DFT results

## SiO<sub>2</sub> on (111) silicon, Si atom (bonded to 1 H at 1.48 Å, 2 O at 1.64 to 1.65 Å and 1 Si at 2.34 Å; 1.4 Å into the amorphous SiO2 from the interface) in a stack
HSE06 ΔSCF results
remark: atoms' shifts narrowly missed their lab check; one small model of the interface; the frozen core made Si's shifts 12% too large in test molecules; includes this model's interface dipole
core-level Si 2p binding-energy shift (relative to the mean line inside the Si): 2.08 eV